Q: What does PBE0@PBE give for the (100) surface of K2Zn6O7 (space group P42/mnm) (10.8 Å film)?
A: The computed minimum direct band gap is 3.514 eV.

Task: estimate the PBE result for the (11-20) surface of InAlBAs3 (space group P3m1) (5.9 Å film).
Answer: computed minimum direct band gap 0.503 eV

Task: estimate the r2SCAN result for a neutral Hf vacancy (next to 3 C and 3 N) in Hf4Zr2C3N3 (space group Cm) (24-atom cell).
Answer: average outward displacement of the defect's nearest neighbors 0.117 angstrom and maximum change in position of a host atom 0.140 angstrom

Q: What does PBEsol give for the (0001) facet of α-Rh₂O₃ (6.9 Å thick film)?
A: The average distance from each atom to its closest neighbor is 1.962 angstrom, the slab thickness between the outermost nuclei is 5.643 angstrom and the shortest interatomic distance is 1.909 angstrom.

Q: What does PBEsol give for the (110) surface of zinc-blende InSb (space group F-43m) (6.9 Å film)?
A: The conduction band minimum below the vacuum level is 4.48 eV.
In experiments on it, the electron affinity is 4.59 eV (single crystal, (110) face, photoelectric threshold minus gap).

Q: What does rev-vdW-DF2 give for Cd5HgS6 (space group Pm)?
A: The volume is 26.1 Å^3/atom.

Task: estimate the PBE+rVV10L result for a sheet of ordered InSe₀.₅S₀.₅ (space group R3m) (3 layers thick).
Answer: computed energy gap 0.91 eV

Q: What does PBEsol give for the (110) facet of CsCl-type YCu (14.7 Å thick film)?
A: The work function is 3.30 eV.

Q: What does PBEsol give for KBi4O6I (space group P6/mmm)?
A: The volume is 25.3 Å^3/atom.

Task: estimate the PBE+D3(BJ) result for Ga₄N₃Cl₃ (space group Cm).
Answer: me* 0.29 m0

Task: estimate the PET-OMat-S (machine-learned potential) result for a neutral Ge vacancy (site 4 of 5) in Ge5Si11 (space group Pm) (32-atom cell, Si-rich).
Answer: ΔEf 3.40 eV

Task: estimate the HSE06@PBE result for neutral V_Se in SrMgSe₂ (space group R3̄m) (-1.5% biaxial strain in the (0001) plane (cubic {111}), 28-atom supercell).
Answer: computed electronic gap between occupied and empty levels 1.312 eV